First-principles data

Nb6C (space group P-1), no spin by DFT (r2SCAN) → E_form -0.22 eV/atom
calcium copper oxide CaCu2O3 (space group No. 15) by DFT (r2SCAN) → E_form -1.54 eV/atom
KNaTiF6 (space group F-43m) by DFT (r2SCAN) → E_form -3.49 eV/atom
platinum tungsten oxide Pt2WO5 (space group No. 6) by DFT (r2SCAN) → E_form -1.33 eV/atom
SrCaVWO6 (space group No. 2) by hybrid DFT (HSE06) → E_form -2.74 eV/atom
Ba2Nb2O5 (space group P4/nmm) by DFT (r2SCAN) → E_form -2.87 eV/atom
LiNbO3-type ZnSnO3 by r²SCAN+rVV10 → E_form -1.82 eV/atom
LaHfNbO5 (space group R-3m) by DFT (r2SCAN) → E_form -3.21 eV/atom